{"compound": "amorphous-phase InGaZnO4", "system": "O atom (bonded to 2 In and 1 Zn; 3.20 Å from the defect) at an O vacancy holding one H (charge -1; as H on metal; the missing O was bonded to 1 In, 1 Ga and 1 Zn; nearest metals In at 1.8 Å, Zn at 1.9 Å, Ga at 2.1 Å, In at 2.7 Å and In at 3.5 Å)", "method": "HSE06 on r2SCAN geometries", "remark": "such values missed their lab check; a learned potential made the glass; it may ionize in a larger cell; metals trap two of the electrons, and in HSE06 such forms are almost never as stable as charge +1", "quadrupole coupling C_Q of ¹⁷O [MHz]": 5.22}